Compound & System & Method & Remark & Result \\
\hline
C_O accompanied by added H near the interface of an a-SiO2 layer on a-InGaZnO4 (model #2) & 1.7 Å into the a-SiO2 from interface 1 & HSE06 & one site in one model; the passivant doesn't stay bonded at the defect; a nearby site is lower; a lower state of another sort isn't counted; includes a wider rearrangement of the stack; an unsure charge correction; this method missed its lab check & (+5/+4) charge transition level above the a-InGaZnO4 VBM 1.46 eV \\
N on O's site with added H near the interface of amorphous Al2O3 on amorphous InGaZnO4 & 0.6 Å into the amorphous InGaZnO4 from interface 2 & TASK & one site in one model; a metastable level in HSE06; the glass itself may hold the carrier; the passivant doesn't stay bonded at the defect; the same calculation in HSE06 missed its lab check & (+2/+1) charge transition level above the a-InGaZnO4 VBM 0.55 eV; (+1/0) charge transition level above the a-InGaZnO4 VBM 0.02 eV \\